At the DFT-LDA level, β-GaN ((001) in-plane biaxial strain of +2.4%, no out-of-plane cell relaxation) shows an average ε_∞ of 6.236. Measurements on unstrained GaN (zinc blende, F-43m) find an electronic permittivity of 5.35 (single crystal, 300 K).
According to GGA-PBE, ZnSiN2 in R3m (-2% biaxial strain in the (0001) plane) (remark: doubtful) has an average ε_∞ of 5.955.